First-principles data

r2SCAN meta-GGA predicts that tetragonal CuPt in P4/nmm, #129 has a DOS within ~0.2 eV of E_F of 0.728 states/eV per atom and a ⟨v_F⟩ of 4.610 10⁵ m/s.
GGA-PBEsol gives tetragonal Pd2PtHf in I4/mmm, #139 a θ_D from the mean sound velocity of 320.4 K.
PET-OMAD-S (machine-learned potential) gives KNaLi2Be4Sb2P2 in Cm a shear modulus (VRH average) of 23.42 GPa, a modulus of elasticity (Hill average) of 59.61 GPa, a Γ-point frequency of the computational cell's topmost phonon branch of 608.4 cm^-1, a Poisson's ratio (Hill) of 0.272, an aggregate compressional wave velocity V_P of 4.871 km s⁻¹ and a transverse acoustic velocity v_T in polycrystalline form of 2.724 km s⁻¹.
r2SCAN meta-GGA predicts that Ca2HgF6 in Immm (-1.2% biaxial strain in the (001) plane) has an ε_s of 8.0.
GGA-PBEsol gives tetragonal GaCuBr4 in I-4, #82 (remark: doubtful: two programs disagree under PBEsol) an atomic volume of 28.9 Å³/atom.
OFR2 gives tetragonal Zr4CN in I-4m2, #119 a DOS within ~0.2 eV of E_F of 0.494 states/eV per atom.
GGA-PBEsol predicts that rhombohedral Al3Sr2Ge in R-3m, #166 has a c33 of 91.58 GPa, a c44 of 42.40 GPa, a ħω_p (directional average) of 4.368 eV, an ab-plane unscreened plasma frequency of 4.453 eV, a c-axis unscreened plasma energy of 4.194 eV and a product of resistivity and electron mean free path, averaged over directions of 16.67 10⁻¹⁶ Ω m².
DFT-LDA predicts that triclinic ordered AgZnAl0.5In0.5Se3 in P1, #1 (remark: doubtful: it includes the strain energy of another functional's geometry) has an energy of mixing ΔE_mix (reference states: AgZnInSe3 and AgZnAlSe3, both in space group Cm) of 1.924 meV per atom.
r2SCAN meta-GGA gives triclinic ordered KInSi1.5Ge0.5O6 in P1, #1 a Γ-point frequency of the computational cell's topmost phonon branch of 1018 cm^-1 and an energy of mixing ΔE_mix (reference states: KInGe2O6 and KInSi2O6, both in space group C2/c) of 2.738 meV per atom.
HSE06 hybrid DFT gives Cu2Ga2STe3 in C2 (+2% biaxial strain in the (001) plane) a softest optical mode frequency at q = 0 (negative if unstable) of 62.66 cm^-1.
BEEF-vdW predicts that orthorhombic Zn2La3Si in Cmmm, #65 has a heat of formation of -0.44 eV per atom.
vdW-DF3-opt1 predicts that tetragonal Ti2N2O in I4/mmm, #139 has a softest optical mode frequency at q = 0 (negative if unstable) of 198.0 cm^-1.